Computed values

crystal	space group	functional	cell volume per atom [Å³/atom]
RbNaMoO4	P3	r2SCANh	17.2
PbAgF8	P-1, triclinic	r²SCAN	14.6